Computed values

* Rb2NaRhH6 (P-3m1, no. 164): r2SCAN shifted to the HSE06 gap refractive index at 589 nm (across c) 1.72, refractive index at 589 nm (along c) 1.74
* Ca3IrGe3 (Cmcm, no. 63): r²SCAN colour CIELAB (L*) 75, colour CIELAB (a*) -3, colour CIELAB (b*) 4, colour CIELAB (C*) 5
* CsNb6I11 (P6322): HSE sizes of the largest moments within atomic spheres (Nb) 0.60 μB
* Mg4SnN4 (P-1, no. 2): r²SCAN energy above hull 61 meV/atom, cohesive energy 3.92 eV/atom, density 3.98 g/cm³, formation energy with spin-orbit coupling -0.672 eV/atom
* LiGaTeS (Cc, no. 9): r²SCAN distance to the next valence band 0.31 eV
* Mn4CrSe8 (R-3m, no. 166): r²SCAN plasma frequency 2.28 eV, rms Fermi velocity 3.79 ×10⁵ m/s, resistivity times mean free path 37.2 ×10⁻¹⁶ Ω m², lowest plasma frequency 2.21 eV, highest plasma frequency 2.32 eV, resistivity times mean free path along best axis 36.4 ×10⁻¹⁶ Ω m²
* La3IrIn (Cmmm, no. 65): r²SCAN permittivity at 633 nm (ε1) -0.58, permittivity at 633 nm (ε2) 18
* Ti3In3Al2 (P-62m): r²SCAN calculated band gap 0.00 eV
* La8InAl2 (Immm, no. 71): r²SCAN interband ε2 (0.5 eV) 88, interband ε2 (0.75 eV) 60, interband ε2 (1 eV) 44, interband ε2 (1.25 eV) 41, interband ε2 (1.5 eV) 37, interband ε2 (2 eV) 24
* CaRhIr (Imma, no. 74): r²SCAN elastic constant (C44) 77.0 GPa, elastic constant (C55) 72.2 GPa, elastic constant (C66) 50.5 GPa
* Sr2Ca4Bi3F2 (I4/mmm, no. 139): r2SCAN+rVV10 (remark: metallic, and in good metals electrons carry most of the heat) bulk over shear modulus 1.64, longitudinal sound speed 3.75 km/s, transverse sound speed 2.17 km/s, mean sound speed 2.41 km/s, Debye temperature 237 K, minimum lattice thermal conductivity 0.49 W/(m K)
* MnZr2S4 (Cm, no. 8): r²SCAN volume 20.9 Å³/atom
* MnIr3Al2 (P4/mmm, no. 123), Mössbauer signal from 193Ir nuclei: r²SCAN mean isomer shift against Ir metal -0.37 mm/s
* CaHf4S8 (R-3m, no. 166): r²SCAN nearest neighbours (Hf–S) 2.54 Å, nearest neighbours (Ca–S) 2.79 Å
* Rb2Tm2ZrS6 (C2/m, no. 12): r2SCAN+rVV10 hole mass (along b) 0.54 m_e, hole mass (along a) 0.55 m_e, hole mass (normal to the ab plane) 22 m_e
* Ba2Sn (Pnma, no. 62): r²SCAN field gradient Vzz (Sn) 1.58 ×10²¹ V/m², field gradient's asymmetry (Sn) 0.47
* potassium orthogermanate (P21/c, no. 14): HSE calculated least direct gap 4.56 eV, calculated band gap with spin-orbit coupling 4.53 eV
* La2Co2Si (R-3m, no. 166): r2SCAN+rVV10 nearest neighbours (Co–Si) 2.34 Å, nearest neighbours (La–Co) 2.86 Å
* Ba2CoRuO6 (C2/m, no. 12): r2SCAN+U mean electron effective mass 35.00 m_e
* Ac6UO12 (R-3, no. 148): HSE calculated least direct gap 3.61 eV, calculated band gap with spin-orbit coupling 3.38 eV, calculated least direct gap with spin-orbit coupling 3.40 eV
* Hf6CoBi2 (P-62m): r²SCAN mean Bader basin volume (Hf) 18.2 Å³, mean Bader basin volume (Co) 20.5 Å³, mean Bader basin volume (Bi) 30.6 Å³
* BaPtCuBi2 (P21/m, no. 11): r2SCAN+rVV10 mean Bader basin volume (Ba) 26.8 Å³, mean Bader basin volume (Pt) 27.0 Å³, mean Bader basin volume (Cu) 17.9 Å³, mean Bader basin volume (Bi) 28.1 Å³
* MgMn3Se4 (Pmn21, no. 31): r2SCAN+rVV10 field gradient Vzz (Mg) 0.072 ×10²¹ V/m², field gradient's asymmetry (Mg) 0.38, quadrupole coupling size (Mg) 0.348 MHz, highest NQR line (Mg) 0.102 MHz
* rhenium(V) fluoride (C2/c, no. 15): r2SCAN+rVV10 electron density of states mass 16 m_e, effective density of conduction states at 300 K 1.6e+21 per cm³, distance to the next conduction band of its spin 0.57 eV, hole mass 13 m_e, hole density of states mass 16 m_e, effective density of valence states at 300 K 1.5e+21 per cm³